Computed values

Al2AuPtTi2 in P-6m2, #187 | r2SCAN | worst-axis resistivity scaling figure of merit ρ0 × λ 20.5 ×10⁻¹⁶ Ω m² | transport spin polarization Pt -34 %
In2NSr4 in I4_1/amd, #141 | r2SCAN | worst-axis resistivity scaling figure of merit ρ0 × λ 169 ×10⁻¹⁶ Ω m²
LaIn in Cmcm | r2SCAN | worst-axis resistivity scaling figure of merit ρ0 × λ 43.4 ×10⁻¹⁶ Ω m²
Ni2PtSi in I4/mcm, #140 | r2SCAN | worst-axis resistivity scaling figure of merit ρ0 × λ 36.8 ×10⁻¹⁶ Ω m²
Ir4NaS8 in Cm, #8 | r2SCAN | worst-axis resistivity scaling figure of merit ρ0 × λ 283 ×10⁻¹⁶ Ω m²
GaIrPtTi in I-4m2, #119 | r2SCAN | worst-axis resistivity scaling figure of merit ρ0 × λ 98.1 ×10⁻¹⁶ Ω m²
Mn2N2PSr in P2_1, #4 | r2SCAN | worst-axis resistivity scaling figure of merit ρ0 × λ 592 ×10⁻¹⁶ Ω m² | transport spin polarization Pt 33 %
Pd2Si2Th in I4/mmm, #139 | r2SCAN | worst-axis resistivity scaling figure of merit ρ0 × λ 15.8 ×10⁻¹⁶ Ω m²